| compound | space group | theory | remark | result |
|---|---|---|---|---|
| Cs2Cd3Zr2S8 | No. 2 | DFT (r2SCAN) | - | m_h* (harmonic average over directions) 1.770 mₑ |
| HgSb2S4 | No. 12 | DFT (r2SCAN) | doubtful | m_h* (harmonic average over directions) 0.852 mₑ |
| LiRbTe | No. 216 | WC | doubtful | m_h* (harmonic average over directions) 6.570 mₑ |
| Al4NPSbAs | No. 82 | mBJ | - | m_h* (harmonic average over directions) 0.942 mₑ |
| NaLaIn2Cl6 | No. 146 | rev-vdW-DF2 | - | m_h* (harmonic average over directions) 2.790 mₑ |
| SrSnS2 | R-3m | DFT (PBEsol) | - | m_h* (harmonic average over directions) 0.331 mₑ; Voigt–Reuss–Hill shear modulus 30.96 GPa; Hill-averaged Young's modulus 78.68 GPa; elastic constant C11 93.71 GPa; elastic constant C12 30.17 GPa |
| BaSn2O3 | No. 15 | AM05 | - | m_h* (harmonic average over directions) 0.730 mₑ |
| In2GaAl2P5 | R3m | DFT (r2SCAN) | - | m_h* (harmonic average over directions) 0.284 mₑ |
| ordered NaTlSe2.5S0.5 | No. 8 | DFT (PBEsol) | - | m_h* (harmonic average over directions) 0.540 mₑ; Voigt–Reuss–Hill shear modulus 10.20 GPa; Hill-averaged Young's modulus 25.85 GPa; largest normal-mode wavenumber at the simulation cell's Brillouin-zone center 300.6 cm^-1; formation energy referenced to the Cm phases of NaTlS3 and NaTlSe3 20.12 meV atom⁻¹; ν_H 0.267 |
| CaAl2S4 | No. 97 | SG4 | doubtful | m_h* (harmonic average over directions) 1.086 mₑ |
| ZnSbS3 | No. 12 | r²SCAN+rVV10+SOC | - | m_h* (harmonic average over directions) 0.668 mₑ |
| KTlGeCl5Br | No. 44 | MVS | - | m_h* (harmonic average over directions) 1.138 mₑ |
| RbCdInBr6 | No. 149 | DFT (r2SCAN) | doubtful | m_h* (harmonic average over directions) 2.297 mₑ |
| Ca4TeO3 | No. 221 | DFT (LDA) | - | m_h* (harmonic average over directions) 0.410 mₑ; Voigt–Reuss–Hill shear modulus 51.27 GPa; Hill-averaged Young's modulus 125.3 GPa; largest normal-mode wavenumber at the simulation cell's Brillouin-zone center 434.0 cm^-1; ν_H 0.222; polycrystalline P-wave velocity 6.166 km s⁻¹ |
| Ti4Pt4Pb3Si | No. 25 | DFT (PBEsol) | - | m_h* (harmonic average over directions) 0.689 mₑ; Voigt–Reuss–Hill shear modulus 52.52 GPa; Hill-averaged Young's modulus 140.4 GPa; ν_H 0.336; polycrystalline P-wave velocity 4.295 km s⁻¹ |
| MgCu2SnTe4 | No. 121 | LMBJ | - | m_h* (harmonic average over directions) 0.247 mₑ |